compound  symmetry  measured  functional  remark  energy of formation [eV per atom]
CoCu2Sn  P-6m2  -  PET-OMat-S (machine-learned potential)  not the ground state  0.42
InIrK  F-43m  -  SevenNet-0 (machine-learned potential)  -  0.49
Ta$_{2}$YLuO$_{8}$  P2  -  DFT (PBE)  -  -3.39
Mg2PBr  P3m1  -  DFT (PBE)  -  -0.98
Nb$_{3}$ZrC$_{4}$  R-3m  -  DFT (PBEsol)  -  -0.72
NiW  P4/mmm  -  DFT-LDA  -  0.04
TiNF  F-43m  -  rSCAN  -  -2.13
SiO$_{2}$  Pnma  SiO2 (phase not stated): formation enthalpy -911 kJ/mol, or -3.15 eV/atom (298 K, crystalline)  MACE-MPA-0 (machine-learned potential)  -  -2.79